Pb2Ni(PO4)2 (space group P21/c) / r²SCAN+U / nearest neighbours (P–O) 1.51 Å / nearest neighbours (Ni–O) 2.02 Å / nearest neighbours (Pb–O) 2.35 Å
AlRuSc$_4$ (space group C2/c, No. 15) / DFT (r2SCAN) / nearest neighbours (Sc–Ru) 2.59 Å / nearest neighbours (Sc–Al) 2.94 Å
AuBaGeSi$_2$Sr (space group Fmmm, No. 69) / DFT (r2SCAN) / nearest neighbours (Si–Si) 2.40 Å / nearest neighbours (Ge–Si) 2.45 Å / nearest neighbours (Au–Si) 2.46 Å / nearest neighbours (Ba–Ge) 3.40 Å / nearest neighbours (Sr–Si) 3.48 Å
Hf3TaN (space group Pmn21) / DFT (r2SCAN) / nearest neighbours (Ta–N) 2.15 Å / nearest neighbours (Hf–N) 2.22 Å